Simulation summary

| Compound | Symmetry | Method | Result |
|---|---|---|---|
| Gd2Be2GeO7 | P-421m | HSE06 hybrid DFT | calculated minimum vertical gap between the valence and conduction bands 6.33 eV |
| Tl2CrPuS4 | P2/m, monoclinic | HSE06 hybrid DFT | calculated minimum vertical gap between the valence and conduction bands 0.60 eV |
| C24H28B2N4Ni | P-1, triclinic | HSE06 hybrid DFT | calculated minimum vertical gap between the valence and conduction bands 4.13 eV; calculated fundamental gap including spin–orbit effects 4.09 eV |
| SrCa2ZnSe4 | Cmcm, orthorhombic | HSE06 hybrid DFT | calculated minimum vertical gap between the valence and conduction bands 2.89 eV; calculated fundamental gap including spin–orbit effects 2.65 eV |